DFT results

Crystal & System & Method & Remark & Interfacial separation between Ru and the overlying Ir [Å] & Minimum Ru–Ir distance between the Ru and the top Ir [Å] \\
\hline
fcc iridium (111) junction with a 4-atomic-plane hcp ruthenium (0001) liner & stacked bottom to top, max. strain 0.4%, parallel close-packed directions, aligned electrodes & r²SCAN & an idealized interface & 2.17 & 2.68 \\